Simulation summary

## Ge2SiN4 in I-42d, +1.5% uniaxial strain along [100]
MACE-MPA-0+D3(BJ) (machine-learned potential) results
cell volume per atom: 11 Å^3/atom

## CdTiCl6, sheet, +0.8% biaxial strain in its plane
DFT (PBEsol) results
frequency of the lowest Γ-point optical mode (negative values denote imaginary frequencies): 36.34 1/cm

## ordered Ge0.1Si0.9 in I-4
DFT (PBE) results
hole effective mass (harmonic mean over directions): 0.209 mₑ
isotropic shear modulus μ (Hill approximation): 61.39 GPa
polycrystalline Young's modulus (Hill): 148.8 GPa
c11: 158.2 GPa
c12: 45.09 GPa

## C2 Si1 Zr1 in P3m1, (0001)-plane biaxial strain: -1%
DFT (PBEsol) results
remark: without LO-TO splitting
ω_max(Γ): 852 1/cm

## Ba1 O6 Sc2 Ti1 in R32
r2SCAN meta-GGA results
ΔEf: -3.3 eV per atom

## ordered Mg0.5Zn0.5O in Pm, +2% biaxial (010) strain at constant perpendicular cell length
PET-OMAD-S (machine-learned potential) results
elastic strain energy: 8.008 meV atom⁻¹
average of the two in-plane principal stresses (tension taken as positive): 5.263 GPa

## rhombohedral LaAlO3 in R-3c, uniaxially strained by +3% along [0001]
DFT (PBEsol) results
mean transverse strain ε_trans: -0.558 %

## ZnPbAl in P4mm
DFT (PBEsol) results
ΔEf: 0.2 eV per atom